{"formula": "Mo(110), with half a layer of O in threefold hollows (2×1)", "case": "surface Mo atom (bonded to 2 O and 10 Mo, and to Zn of the adsorbate; 1.1 Å below the adsorbate-free surface's top heavy atom) beside reacted ZnEt2 (split into C2H5Zn (on Mo) and C2H5 (on Mo)), coverage 0.89 per nm²", "xc": "PBEsol ΔSCF on r2SCAN+rVV10 geometries", "remark": "its lab check passed, but had no case like this; other products may be lower", "binding energy of the Mo 3d5/2 photoemission line (zero at the Fermi level, calibrated using one measured line) [eV]": 228.18, "ΔBE(Mo 3d5/2) vs. the substrate peak [eV]": 0.28}